DFT results

formula	symmetry	system	theory	result
ordered Cd0.5Zn0.5S	P3m1	-1.2% uniaxial strain along [0001]	Stillinger-Weber (force field)	volume 22.0 Å³/atom
LaYAl2O6	I-42m	-1% biaxial strain in the (001) plane	DFT (PBEsol)	theoretical smallest direct gap 3.409 eV
Fe2Cu2InAl	P-6m2	at 2.5 GPa	PET-OMat-S (machine-learned potential)	volume 13.6 Å³/atom
ordered Sn0.5Si0.5O2	Cmmm	-1.6% uniaxial strain along [100]	CHGNet 0.3.0 (machine-learned potential)	volume 10.1 Å³/atom